When a Si atom (bonded to 3 O at 1.62 to 1.64 Å and 1 Si at 2.48 Å; 1.2 Å from the defect's centre; 2.9 Å into the amorphous SiO2 from the interface) at an O vacancy (charge 0; 3.9 Å into the amorphous SiO2 from the interface) in a stack of SiO2-on-silicon system with (001) substrate orientation is calculated with HSE06 ΔSCF (remark: atoms' shifts narrowly missed their lab check; one small model of the interface; the frozen core made Si's shifts 12% too large in test molecules; includes this model's interface dipole), the Si 2p XPS chemical shift from the mean binding energy inside the defect-free silicon is 3.34 eV.

When an O atom (bonded to 1 In and 3 Zn; 3.92 Å from the defect) at an O vacancy (charge 0; the missing O was bonded to 1 In and 3 Zn; nearest metals In at 1.4 Å, Zn at 1.7 Å, Zn at 2.1 Å, Zn at 2.4 Å and Ga at 3.7 Å) in a-InGaZnO4 cooled at a rate of 270 × 10¹² K/s is calculated with r2SCAN (remark: not checked against measurements; a learned potential made the glass; with the core hole its sign may differ), the O 1s BE shift (initial state only) vs. mean O BE of the defect-free film is -0.16 eV and the change in the atom's initial-state O 1s binding energy on introducing the defect is 0.17 eV.

When tricarbonyl(trimethylenemethane)ruthenium adsorbed on a full inhibitor layer of acetic acid (bound by AcOH + OH* → C2H3O2* + H2O; 5.4 per nm²), less one molecule per cell, on amorphous Al2O3 surface bearing 7.2 OH groups per nm² (1.11 nm² cell, gas at 10 Pa) is calculated with transition-state theory on rev-vdW-DF2//r²SCAN+rVV10 (remark: not checked against measurements; one patch of a glass that a learned potential made; the reference layer relaxed to a lower form; the slab has a lower form; with estimated vibrations), the log10(θ) at adsorption-desorption equilibrium for the intact molecule, 250 °C, reactions ignored is -9.8.

We ran RPBE ΔSCF on r²SCAN+rVV10 geometries on a surface Cu atom (bonded to 9 Cu, and to F of the adsorbate; 0.1 Å above the adsorbate-free surface's top heavy atom; one of 2 alike) beside intact adsorbed AlF3 on bare Cu(111) (coverage 1.14 per nm²) (remark: its lab check passed, but had no case like this) and found that its Cu 2p3/2 binding energy (referenced to the Fermi level, calibrated to one measured line) is 932.49 eV and its ΔBE(Cu 2p3/2) vs. the substrate peak is -0.32 eV.

We ran rev-vdW-DF2 on atomic oxygen on the (111) surface of rhodium precovered with 1.9 ethylcyclopentadienyl groups per square nanometer (1.57 nm² cell) (remark: this method missed its lab check on clean surfaces; the clean surface's cell may differ in width) and found that its ΔE_ads relative to the clean surface (positive = weaker adsorption) is 0.05 eV.

We ran r²SCAN+rVV10 on a substrate-free Hf0.5Zr0.5O2 film with a thickness of 5 cation layers, cut parallel to the (111) plane of the polar Pca21 crystal (polar axis c, Hf and Zr in alternate planes, with 4 × (O replaced by 2 F) on each face per 45 Å² cell) (remark: not checked against measurements) and found that its interlayer relaxation between cation layers 1 and 2 relative to the bulk (numbered from the positive polar surface) is 4.8 %, its interlayer relaxation between cation layers 2 and 3 relative to the bulk (numbered from the positive polar surface) is 0.1 %, its interlayer relaxation between cation layers 3 and 4 relative to the bulk (numbered from the positive polar surface) is 0.7 % and its interlayer relaxation between cation layers 4 and 5 relative to the bulk (numbered from the positive polar surface) is 9.9 %.

When the gas-phase dissociation SeOBr2⁺ → SeOBr⁺ + Br is calculated with ωB97M-V//ωB97X-D3(BJ) (remark: not checked against measurements), the dissociation energy at 0 K is 0.62 eV.

When ZrCl4 on hydroxylated hexagonal La2O3(0001) at 10.0 OH nm⁻² (coverage 0.83 per nm², intact) is calculated with r²SCAN+rVV10 (remark: one of several forms of this termination; the surface is metastable, as it has a lower form; a bond of the surface opens), the total Bader charge summed over the adsorbate atoms, net of nuclear charge is -0.36 e and the vacuum energy level shift on adsorption is 2.07 eV.